Simulation summary

shorted capacitor of polar (Pca21) Hf0.5Zr0.5O2 (001) on Ti-ended TiN(111) and under RuAl(110), 8 cation planes thick, ordered alloy, rock-salt TiN and CsCl-type RuAl strained to fit the film, abrupt single-domain model, polarization counted from cubic fluorite by LDA on r²SCAN+rVV10 geometries (remark: not checked against measurements; such voltages were far off in lab checks, mostly with the wrong sign) -> internal bias voltage at zero displacement field (top minus bottom electron barrier height) 0.88 V
a shorted capacitor of wurtzite Al0.67Sc0.33N (0001) between Mo(110) electrodes, 8 cation planes thick, ordered alloy with zigzag chains of the rarer cation, bcc Mo strained to fit the film, single domain, with 1/3 F added for each outermost cation at its top interface by LDA on r²SCAN+rVV10 geometries (remark: not checked against measurements; an interface reacted; such voltages were far off in lab checks, mostly with the wrong sign) -> internal bias voltage at zero displacement field (top minus bottom electron barrier height) 0.02 V
a shorted capacitor of polar (Pca21) Hf0.5Zr0.5O2 (001) between N-ended TiN(111) electrodes, 8 cation planes thick, ordered alloy, rock-salt TiN strained to fit the film, abrupt single-domain model, polarization counted from cubic fluorite, with 1/2 O added and 1/2 H added for each outermost cation at its top interface by RPBE on r²SCAN+rVV10 geometries (remark: not checked against measurements; an electrode reconstructed; such voltages were far off in lab checks, mostly with the wrong sign) -> internal bias voltage at zero displacement field (top minus bottom electron barrier height) -0.34 V
shorted parallel-plate capacitor made of (0001)-oriented WZ Al0.67Sc0.33N and (111)-oriented, titanium-terminated TiN electrodes, 8 cation planes thick, ordered alloy with zigzag chains of the rarer cation, rock-salt TiN strained to fit the film, single domain, with In in place of all the outermost cations at its top interface by r²SCAN+rVV10 (remark: not checked against measurements; the electrode is strained by up to 5.6%; an interface reacted; such voltages were far off in lab checks, mostly with the wrong sign) -> internal bias voltage at zero displacement field (top minus bottom electron barrier height) 0.47 V
ferroelectric orthorhombic (Pca2_1) Hf0.5Zr0.5O2(111) sandwiched between short-circuited Ir(111) electrodes, 6 cation planes thick, ordered alloy, fcc Ir strained to fit the film, abrupt single-domain model, polarization counted from cubic fluorite, with 1/2 O added for each outermost cation at its top interface by LDA on r²SCAN+rVV10 geometries (remark: not checked against measurements; such voltages were far off in lab checks, mostly with the wrong sign) -> internal bias voltage at zero displacement field (top minus bottom electron barrier height) 0.48 V
short-circuited capacitor of tetragonal P4mm PbZr0.5Ti0.5O3(001) with Rh-terminated RhAl(001) electrodes, 16 cation planes thick, ending in (Zr,Ti)O2 below and PbO above, ordered alloy, CsCl-type RhAl strained to fit the film, abrupt single-domain model by LDA on r²SCAN+rVV10 geometries (remark: not checked against measurements; the electrode is strained by up to 5.2%; a band edge is near the Fermi level in r2SCAN+rVV10, so carriers may spill into the film; such voltages were far off in lab checks, mostly with the wrong sign) -> internal bias voltage at zero displacement field (top minus bottom electron barrier height) 0.60 V
a shorted capacitor of polar (Pca21) Hf0.5Zr0.5O2 (001) between W(110) electrodes, 8 cation planes thick, ordered alloy, bcc W strained to fit the film, abrupt single-domain model, polarization counted from cubic fluorite, with Al in place of all the outermost cations and 1/2 O removed for each outermost cation at its top interface by RPBE on r²SCAN+rVV10 geometries (remark: not checked against measurements; such voltages were far off in lab checks, mostly with the wrong sign) -> internal bias voltage at zero displacement field (top minus bottom electron barrier height) 0.27 V
a shorted capacitor of wurtzite AlN (0001) between Pt(111) electrodes, 8 cation planes thick, fcc Pt strained to fit the film, abrupt single-domain model, with 2/3 N added for each outermost cation at its top interface by TASK on r²SCAN+rVV10 geometries (remark: not checked against measurements; an electrode reconstructed; such voltages were far off in lab checks, mostly with the wrong sign) -> internal bias voltage at zero displacement field (top minus bottom electron barrier height) 0.00 V
orthorhombic (Pca2_1) HfO2(111) ferroelectric capacitor with Ru(0001) electrodes at zero bias, 6 cation planes thick, hcp Ru strained to fit the film, abrupt single-domain model, polarization counted from cubic fluorite, with 1/2 H added for each outermost cation at its top interface by TASK on r²SCAN+rVV10 geometries (remark: not checked against measurements; such voltages were far off in lab checks, mostly with the wrong sign) -> internal bias voltage at zero displacement field (top minus bottom electron barrier height) 0.05 V
(001)-oriented polar orthorhombic Hf0.5Zr0.5O2 film (space group Pca2_1) between two short-circuited RuAl(110) electrodes, 8 cation planes thick, ordered alloy, CsCl-type RuAl strained to fit the film, abrupt single-domain model, polarization counted from cubic fluorite, with 1/2 O added and 1/2 H added for each outermost cation at its top interface by RPBE on r²SCAN+rVV10 geometries (remark: not checked against measurements; such voltages were far off in lab checks, mostly with the wrong sign) -> internal bias voltage at zero displacement field (top minus bottom electron barrier height) 0.07 V
shorted PbTiO3 FeCAP (P4mm phase, (001) orientation) with RuO2-terminated SrRuO3(001) on both sides, film of 17 cation layers ending in PbO, SrRuO3 (cubic perovskite) electrodes matched to the film's in-plane lattice, ideal abrupt monodomain model, Ca substituted for every terminal cation at the top interface by TASK on r²SCAN+rVV10 geometries (remark: not checked against measurements; sensitive to spin; a band edge is near the Fermi level in r2SCAN+rVV10, so carriers may spill into the film; such voltages were far off in lab checks, mostly with the wrong sign) -> internal bias voltage at zero displacement field (top minus bottom electron barrier height) 0.06 V
a shorted capacitor of polar (Pca21) Hf0.5Zr0.5O2 (001) between Mo(110) electrodes, 8 cation planes thick, ordered alloy, bcc Mo strained to fit the film, abrupt single-domain model, polarization counted from cubic fluorite, with Nb in place of all the outermost cations and 1/2 O added for each outermost cation at its top interface by TASK on r²SCAN+rVV10 geometries (remark: not checked against measurements; such voltages were far off in lab checks, mostly with the wrong sign) -> internal bias voltage at zero displacement field (top minus bottom electron barrier height) 0.45 V